DFT results

LAK + Landauer transport run on N at the Σ11 (332)[1-10] symmetric tilt grain boundary in bcc Mo, interstitial, 1.07 solute atoms per nm² (remark: the same calculation in r2SCAN missed its lab check on pure metals' clean boundaries; may not be converged) finished: specific resistance added to the clean boundary's = 0.023 fΩ m², specific resistance = 0.980 fΩ m², mean electron reflection probability = 53.2 %, Landauer conductance per area = 0.5421 ×10¹⁵ S/m²